Computed values

TiN/o-Hf₀.₅Zr₀.₅O₂/TiN stack in short circuit ((001)-oriented Pca2_1 film, N-terminated (111) electrodes), 8 cation planes thick, ordered alloy, rock-salt TiN strained to fit the film, abrupt single-domain model, polarization counted from cubic fluorite, with 1 O removed for each outermost cation at its top interface, polarized away from the top interface; RPBE on r2SCAN+rVV10 geometries (remark: not checked against measurements; an electrode reconstructed in the reference capacitor; includes any change in the interface's reconstruction); energy of the oxygen-poor interface relative to the stoichiometric one (uncorrected, chemical potential set by O₂ at 0 K) 1.51 eV per O removed